First-principles data

formula; symmetry; system; functional; remark; result
gas-phase dissociation Ru(C6H6)(cod) → Ru(cod) + C6H6; -; cod: 1,5-cyclooctadiene; B2GP-PLYP-D3(BJ)//ωB97X-D3(BJ); not checked against measurements; bond dissociation energy at 0 K 2.84 eV
monoclinic As₂Se₃ (diarsenic triselenide); C2/m, #12; Y_As defect, on the 4i site with 6 Se neighbours at a mean 2.68 Å, with the pure elements as reservoirs; r²SCAN+rVV10 with HSE06 band edges; not checked against measurements; "formation energy with Fermi level in mid gap -4.79 eV; most stable charge with Fermi level in mid gap 0.00 e"
clean RuAl(110); -; O atom (bonded to N, and to Ru of the surface) of intact adsorbed N2O, coverage 1.00 per nm²; r²SCAN+rVV10; at best metastable, as a reacted form is lower; "bond length O-N 1.35 Å; bond length O-Ru (to the surface) 2.03 Å; height above the adsorbate-free surface's top heavy atom 2.1 Å"
SiMe3(NHSiMe3) adsorbed on α-cristobalite SiO2(101) with 4.9 Si-CH3 per nm²; -; coverage 0.61 per nm², intact; rev-vdW-DF2//r²SCAN+rVV10; not checked against measurements; adsorption energy (negative if bound) -0.44 eV
amorphous InGaZnO_x (In/Ga/Zn molar ratio 1/1/4); -; "Zn atom (neighbours O at 1.94, 1.99 and 2.01 Å; H at 1.67 Å; nearest metal Zn at 2.76 Å; 1.67 Å from the defect) at interstitial H (charge -1; as H on metal; nearest metals Zn at 1.7 Å, Zn at 1.7 Å, In at 2.8 Å, Ga at 3.0 Å and Zn at 3.4 Å)"; LAK on r²SCAN geometries; "such values missed their lab check; a learned potential made the glass; usually not the lowest form at this charge; the sign means little, as η is near 1"; "quadrupole coupling C_Q of ⁶⁷Zn 10.1 MHz; field-gradient asymmetry η 0.93"
lone Ru adatom on Ru(0001) precovered with 0.25 ML of S; -; -; RPBE; "the same calculation in r2SCAN+rVV10 missed its lab check on metal adatoms; functionals disagree on its spin; the added element's arrangement is assumed"; adsorption energy from the free atom (negative if bound) -4.424 eV
amorphous InGaZnO4 of low density (5.24 g/cm³); -; nearest metal to an H on metal at an O vacancy holding one H (charge +1); LAK ΔSCF on r²SCAN geometries; "not checked against measurements; a learned potential made the glass; without the cell's charged background, about 0.2 eV higher per unit of positive charge; some sites include a lasting rearrangement of the glass"; "core-level In 3d binding-energy shift (relative to its element's mean in the defect-free film, mean over 4 sites where that is In) 0.13 eV; core-level In 3d binding-energy shift (relative to its element's mean in the defect-free film, lowest of 4 sites where that is In) -0.07 eV; core-level In 3d binding-energy shift (relative to its element's mean in the defect-free film, highest of 4 sites where that is In) 0.46 eV"
the reaction P2* → 2 P* on Si-terminated tetragonal MoSi2(112); -; -; rev-vdW-DF2; "this method missed its lab check; the surface itself rearranges"; activation barrier from the adsorbed reactant 0.36 eV
HF adsorbed on bare anatase TiO2(001); -; coverage 0.78 per nm², reacted: split into F (on Ti) and H (on O), 1 F-H bond opened; r²SCAN+rVV10; the real surface's reconstruction is left out; "shortest bond from adsorbate F to surface Ti 1.81 Å; shortest bond from adsorbate H to surface O 0.98 Å; shortest hydrogen bond (O-H···F, from the surface's H to the acceptor) 1.66 Å"
surface reaction MoO(OH)(ads) + H(ads) → MoO(ads) + H₂O(ads) on Mo(110); -; -; harmonic transition-state theory on optB88-vdW//rev-vdW-DF2; "the same calculation in rev-vdW-DF2 missed its lab check on barriers; the saddle is only one stage's, and another may be higher; DFT didn't follow the whole path"; "log10 of the forward rate constant in s⁻¹ (200 °C, per site at unit coverages) -7.3; log10 of the forward rate constant in s⁻¹ (300 °C, per site at unit coverages) -3.6; log10 of the forward rate constant in s⁻¹ (400 °C, per site at unit coverages) -1.0; log10 of the backward rate constant in s⁻¹ (300 °C, per site at unit coverages) 10.1"
amorphous Ta₂O₅ surface bearing 4.7 OH groups per nm²; -; "HfCl4 adsorbed on a full inhibitor layer of (dimethylamino)trimethylsilane (bound by SiMe3(NMe2) + H* → SiC3H9* + C2H7N; 3.9 per nm²), less one molecule per cell,, 1.27 nm² cell"; HSE06-D3(BJ)//r²SCAN+rVV10; "not checked against measurements; one patch of a glass that a learned potential made; the slab has a lower form"; molecular adsorption energy (negative if bound) -1.01 eV
orthorhombic Ni₃Hf₂Si₄; Cmce, #64; r2SCAN structure, axes a < c < b; r²SCAN with spin–orbit coupling; -; mean Fermi velocity 4.13 ×10⁵ m/s
Co at the Σ13 (431)[-111] symmetric tilt grain boundary in fcc Cu; -; one solute atom per 0.98 nm²; DFT-PBEsol; only its sign in r2SCAN was checked against measurements; Rice-Wang change in the work of separation per solute atom (negative if embrittling) (solute at its most stable site on either fracture surface) -0.15 eV
interstitial P in the subsurface of Ni/Si-terminated NiSi(111); -; axes b < a < c, 1.3 P atoms/nm², most stable site 2.15 to 4.3 Å deep; RPBE on rescaled rev-vdW-DF2 geometries; "the same calculation in rev-vdW-DF2 missed its lab check on pure metals; metastable, as a structure with a displaced host atom lies over 1 eV lower"; "absorption energy (P taken from gaseous PH3 minus 3/2 H2, negative if exothermic) 3.39 eV; energy relative to P on the surface 4.28 eV"
substitutional N at the O site in a-InGaZnO with In:Ga:Zn = 10:1:1; -; at an O site originally bonded to In at 2.09 Å, In at 2.15 Å, In at 2.26 Å, In at 2.42 Å; DFT-r2SCAN; "a learned potential made the glass; not checked against measurements, and a related check on crystals missed; one site in one model; includes a lasting rearrangement of the glass"; transition level above valence band (+1/-1) 0.63 eV
surface reaction SiBr₂N(CH₃)₂_ads → N(CH₃)₂_ads + SiBr₂_ads on C54 TiSi₂(111), Si termination; -; -; RPBE//rev-vdW-DF2; -; activation barrier from the adsorbed reactant 0.52 eV
amorphous Al₂O₃ bearing 7.2 OH groups per square nanometer; -; C atom (bonded to H, O and 2 C) of intact adsorbed AlMe2(OiPr), coverage 0.90 per nm²; PBEsol ΔSCF on r²SCAN+rVV10 geometries; "not checked against measurements; one small patch, and a learned potential made the glass; the surface is metastable, as it has a lower form; a bond of the surface opens"; core-level C 1s binding-energy shift (relative to C bonded to H, O and 2 C in gaseous AlMe2(OiPr)) -0.34 eV
dissociative ionization of gas-phase BH₂(NH₂) by electron impact to give BH(NH₂)⁺ + H + 2e⁻; -; -; PBE0-D3(BJ)//ωB97X-D3(BJ); not checked against measurements; thermochemical threshold energy at 0 K 11.38 eV
dissociative ionization of gaseous SiCl₂(NCO) into SiCl(NCO) + Cl⁺ + 2 e⁻ by electron impact; -; -; r²SCAN-D4//ωB97X-D3(BJ); not checked against measurements; thermochemical threshold energy at 0 K 16.20 eV
lanthanum-doped wurtzite Al₀.₆₇Sc₀.₃₃N (16.7% of cation sites); -; (0001) film at 0% biaxial strain, one quasi-random Al24Sc16La8N48 cell; r²SCAN+rVV10; -; "mean Born effective charge of N (perpendicular to c) -3.02 e; mean Born effective charge of N (along c) -3.13 e"
gaseous SiH2CH3; -; -; ωB97M-V//ωB97X-D3(BJ); -; ground-state spin multiplicity 2
isolated slab with 7 metal-atom layers built from bulk P42/nmc Hf₀.₅Zr₀.₅O₂ in the (110) orientation; -; indexed on a 3.6 × 3.6 × 5.2 Å cell, Hf and Zr in alternate planes, bare; r²SCAN on r²SCAN+rVV10 geometries; "not checked against measurements; the film left that phase as it relaxed, and what it became depends on the search"; "excess energy per surface area (mean of both faces, relative to the crystal) 1.291 J/m²; energy relative to the bulk monoclinic (P21/c) phase 415.9 meV per cation; magnitude of the difference between its faces' vacuum levels 0.10 eV"
lutetium-doped wurtzite GaN (8.33% of cation sites); -; (0001) film at 0% biaxial strain, one quasi-random Ga44Lu4N48 cell, lowest unconstrained path found for polarization reversal in 48 formula units; DFT-r2SCAN; not checked against measurements; switching barrier 101.4 meV per formula unit
non-crystalline In-Ga oxide of metal composition In:Ga = 3:1; -; O atom (neighbours In at 2.00 Å (which has 5 O), In at 2.07 Å (5 O), In at 2.10 Å (6 O)), defect-free, quenched sample 2, 1 eV broadening, energy scale calibrated to ZnO's measured peak; r²SCAN with half a core hole; "such values missed their lab check; a learned potential made the glass"; "onset of the O K-edge absorption (where the cross-section reaches 0.25 Mb) 531.78 eV; centroid of the O K-edge absorption (over 528 to 548 eV) 538.25 eV; peak energy of the O K-edge absorption (1st of 2 peaks) 533.4 eV; peak energy of the O K-edge absorption (2nd of 2 peaks) 537.7 eV"
chromium substituting for tungsten next to one hydrogen adatom in free-standing monolayer 2H-WS₂; -; -; DFT-HSE06; -; "most stable charge with Fermi level in mid gap 0.00 e; highest stable charge 1 e; lowest stable charge -1 e"
amorphous In-Ga-Zn oxide (In:Ga:Zn = 4:1:1); -; "In atom (bonded to 6 O; 3.82 Å from the defect) at an O vacancy holding one H (charge +1; as H on metal; the missing O was bonded to 4 In; nearest metals In at 2.0 Å, In at 2.1 Å, In at 2.2 Å, In at 2.8 Å and In at 3.7 Å)"; LAK on r²SCAN geometries; "such values missed their lab check, which had only other elements; a learned potential made the glass"; quadrupole coupling C_Q of ¹¹⁵In 124 MHz
amorphous Si3N4 with 4.3 NH2 and 4.3 NH per nm², carrying the product of N-H* + Mo(NMe2)4 → N-Mo(NMe2)3* + HNMe2; -; H2 adsorbed, 1.16 nm² cell, gas at 10 Pa; transition-state theory on ωB97M-V//r²SCAN+rVV10; "not checked against measurements; one patch of a glass that a learned potential made; the reference surface relaxed to a lower form; the slab has a lower form"; log10 of the equilibrium fractional coverage by the intact molecule, ignoring reactions (250 °C) -12.2
gaseous [CuF]2; -; name: copper monofluoride dimer; ωB97X-D3(BJ); -; "least positive Hirshfeld charge on one Cu atom 0.31 e; most positive Hirshfeld charge on one Cu atom 0.51 e; least positive Hirshfeld charge on one F atom -0.46 e; most positive Hirshfeld charge on one F atom -0.36 e"
Si(100)-(2×1), with one F on each dimer atom; -; "etch step (*Ge)(*Si)SiF2 + F(g) → (*Si)SiF3 + *Ge• (F• breaking the Si-Ge back bond, from the Si side; once the site has reacted with 1 F2; Ge in place of one of the site's Si neighbours), 1.18 nm² cell"; rev-vdW-DF2//r²SCAN+rVV10; "not checked against measurements; the path was followed in a higher electronic state"; reaction energy (from the separated reactants to the product) -4.33 eV
cubic diamond (carbon); -; Fe_C defect, in the growth that favours it most, with chemical potentials relative to the elements of 0 eV for Fe and 0.12 eV for C; r²SCAN with HSE06 band edges; "not converged with the cell's size; not checked against measurements"; "formation energy with Fermi level at valence band top (charge +1) 5.94 eV; formation energy with Fermi level at valence band top (charge 0) 6.43 eV; formation energy with Fermi level at valence band top (charge -1) 10.64 eV; formation energy with Fermi level at valence band top (charge -2) 16.36 eV; formation energy with Fermi level in mid gap 6.43 eV"
clean TiN(100); -; "C atom (bonded to 3 H and Al; one of 2 alike) of intact adsorbed AlMe2(OiPr), coverage 0.86 per nm²"; r²SCAN ΔSCF on r²SCAN+rVV10 geometries; "its lab check passed, but had no case like this; the hole is probably overscreened in this small cell"; core-level C 1s binding energy (from the Fermi level, calibrated to one measured line) 284.64 eV
gaseous SnHCl2; -; name: dichlorohydridotin; CCSD(T)//ωB97X-D3(BJ); not checked against measurements; "vertical ionization energy 9.17 eV; adiabatic ionization energy 8.21 eV; vertical electron affinity 2.59 eV; adiabatic electron affinity 3.28 eV; anion vertical detachment energy 3.76 eV"